Crystal	Symmetry	Case	Theory	Electronic density of states near the Fermi level (within about 0.4 eV) [states/eV per atom]
ZrTi₂NiSi₄	Pm	-	r2SCAN	0.544
Ti3InN2	P63/mmc	-	r2SCAN+D3(BJ)+SOC	0.501
ordered Ta₀.₂₅Nb₀.₇₅Al₃	P2/m	neutral Ta on the Al site (site 3 of 6), calculated in a cell of 32 atoms	r2SCAN	0.252
Hf₄ZrSe₆Te₄	P3m1	neutral native Se interstitial, calculated in a cell of 45 atoms	rVV10	0.267